We ran r2SCAN meta-GGA on La2ScRh4Si3 (P-4m2) and found that its 5d-projected local density of states at the Fermi level per eV per lanthanum atom is 0.65, its 4f-projected local density of states at the Fermi level per eV per lanthanum atom is 0.081, its 3d-projected local density of states at the Fermi level per eV per scandium atom is 0.60, its 4d-projected local density of states at the Fermi level per eV per rhodium atom is 0.34 and its 3p-projected local density of states at the Fermi level per eV per silicon atom is 0.38.
We ran r2SCAN meta-GGA on CoMnGaSe4 (P4122) and found that its 3d-projected local density of states at the Fermi level per eV per cobalt atom is 0.26, its 3d-projected local density of states at the Fermi level per eV per manganese atom is 0.12, its 4s-projected local density of states at the Fermi level per eV per gallium atom is 0.010, its 4p-projected local density of states at the Fermi level per eV per gallium atom is 0.039 and its 4p-projected local density of states at the Fermi level per eV per selenium atom is 0.13.